Computed values

compound; symmetry; system; theory; remark; result
tetragonal AcFS; P4/nmm; Br substitutional on S; DFT-HSE06; -; "(0/+) charge transition level above the VBM 2.89 eV; (0/+) charge transition level below the CBM 0.02 eV"
double perovskite Ba2NbO6Tm; -; F substitutional on O; DFT-HSE06; "further charges may be stable; 4f levels left out"; "(0/+) charge transition level above the VBM 4.20 eV; (0/+) charge transition level below the CBM 0.30 eV"
SmCu4Ag; F-43m; (100) surface, ending in 2 Cu over Sm and, on the other side, ending in Ag over 2 Cu; DFT-r2SCAN; -; "γ_avg 1.45 J/m^2; azimuthally averaged mean surface stress (tensile > 0) 0.8 N/m"
beta-trisilicon tetranitride; -; O interstitial defect paired with a P substitutional on Si; PBE0; the host may rearrange around P_Si–O_i(-3); (3−/−) charge transition level above the VBM 5.28 eV
NaCl (common salt); -; (110) face, top layer half a plane of NaCl, then NaCl; DFT-r2SCAN; -; "offset of the empty surface band minimum below the bulk CBM 0.10 eV; mean in-plane tensile surface stress 0.2 N/m"
tetragonal AlHO4Sr3; I4/mcm; (100) face, top layer Sr, then 2 O, from the bulk band edges; DFT-HSE06; -; valence band maximum below the vacuum level 4.7 eV
hexagonal magnesium boronitride; -; H interstitial defect; DFT-HSE06; -; "(−/+) charge transition level above the VBM 2.18 eV; (−/+) charge transition level below the CBM 0.36 eV"
K3Zn2F7; I4/mmm; (100) surface, ending in K3Zn2F7 over K3Zn2F7, from the bulk band edges; DFT-r2SCAN; -; valence band maximum below the vacuum level 6.2 eV
TiSi; Cmcm; (010) surface, ending in Ti over Si; DFT-r2SCAN; -; workfunction 3.5 eV
monoclinic ordered Hf0.5Zr0.5O2; Pc; Mg substitutional on Hf paired with a La substitutional on Hf, modeled as an ordered alloy; DFT-r2SCAN; the host may rearrange around La_Hf–Mg_Hf(+1); (0/+) charge transition level above the VBM -0.01 eV
SrTiSiO5; C2/c; Si vacancy; DFT-HSE06; -; "(3+/4+) charge transition level above the VBM 1.26 eV; (3+/4+) charge transition level below the CBM 3.26 eV; (2+/3+) charge transition level above the VBM 1.62 eV; (2+/3+) charge transition level below the CBM 2.90 eV; (+/2+) charge transition level above the VBM 1.88 eV; (+/2+) charge transition level below the CBM 2.64 eV"
orthorhombic IrSr3; Cmcm; -; r2SCAN+rVV10; -; density of states at the Fermi level with spin-orbit coupling 0.60 per eV per atom